First-principles data

Q: What does PBEsol on HSE06 geometries give for Os on Al's site in wurtzite AlN in P63mc (charge +2, spin 1/2, about Cs symmetry, nucleus: N with 1 Os at 1.94 Å and 3 Al at 1.94 to 1.95 Å, 1.94 Å from the atom with the most spin) (remark: the sign means little, as η is near 1)?
A: The ¹⁴N quadrupole coupling constant e²qQ/h is -2.21 MHz.

Task: estimate the r²SCAN on HSE06 geometries result for O on N's site next to a vacancy of B in BN in F-43m (charge -1, spin 1/2, about Cs symmetry, nucleus: N with 3 B at 1.47 to 1.49 Å, 2.74 Å from the atom with the most spin, mean of 2 alike).
Answer: ¹⁴N quadrupole coupling constant e²qQ/h -2.37 MHz and ∫(ρ↑ − ρ↓) dV over the atom's Voronoi cell 0.112 electrons